Calculations on an O atom (bonded to 1 Ga and 2 Zn; 3.46 Å from the defect) at an O vacancy (charge +2; the missing O was bonded to 1 Ga and 2 Zn; nearest metals Zn at 2.3 Å, Zn at 3.0 Å, Ga at 3.4 Å, Zn at 3.5 Å and Ga at 3.6 Å) in non-crystalline InGaZnO4 with DFT-r2SCAN (remark: not checked against measurements; a learned potential made the glass; includes a lasting rearrangement of the glass; without the cell's charged background, about 0.2 eV higher per unit of positive charge; with the core hole its sign may differ) yield an initial-state O 1s binding-energy shift (relative to its element's mean in the defect-free film) of -0.32 eV and an initial-state O 1s binding-energy shift (relative to the same atom without the defect) of 0.06 eV.